DFT results

compound	symmetry	theory	D(E) averaged from about 0.4 eV below to about 0.4 eV above EF [states/eV per atom]
ScNi4As2	P42/mnm	DFT-r2SCAN	0.712